First-principles data

Compound  Space group  Functional  Computed band gap [eV]
triclinic La₆Sn₆V₅S₂₂  P-1  r2SCAN+rVV10  0.00
orthorhombic LiMgCd₃InO₆  Fdd2  HSE06  2.14